Formula  Space group  System  Method  Result
AlB2Fe2 MAB phase(100) surface  -  5.8 Å thick  PBEsol  mean NN distance 1.968 Å; film thickness t from the outermost nuclear positions 4.354 Å; minimum distance between any two atoms 1.744 Å
Ag3Co3Sb2  P4mm  Sn_{Sb} (13-fold site), 25% Sn substitution  PBE  near-Fermi-level density of states (DOS, window half-width ≈ 0.4 eV) 0.872 states/eV per atom; spin polarization near the Fermi level -45.79 %; net spin magnetization integrated over the cell 7.654 μ_B; largest local spin magnetic moment μ_spin 1.579 μ_B